## (101)-oriented α-cristobalite SiO₂ with a single-silanol surface concentration of 4.9 × 10¹⁴ cm⁻², Te atom (in C5H14OSbSiTe; bonded to Si and Sb) of the adsorbed product of the step O-Sb(OEt)2* + Te(SiMe3)2 → O-Sb(OEt)(Te(SiMe3))* + SiMe3(OEt) (earlier: Sb(OEt)3 binds at O-H and loses OEt as EtOH), adsorbed at a surface density of 0.61 × 10¹⁴ per cm²
r2SCAN+rVV10 results
remark: the product may have lower forms
bonded Te–Si distance: 2.54 Å
bonded Te–Sb distance: 2.76 Å
vertical position with respect to the top non-H surface atom prior to adsorption: 2.6 Å